Simulation summary

Within HSE06 on r2SCAN+rVV10 geometries, antipolar orthorhombic (Pbca) HfO2 with Al on 6.25% of the cation sites and Ta on 6.25% of the cation sites (clamped to the polar phase's (001) plane at +2% biaxial strain, in its own lowest orientation, one quasi-random Hf28Al2Ta2O64 cell) (remark: not checked against measurements) is found to have an E_rel (reference: monoclinic film) of 110.8 meV per formula unit.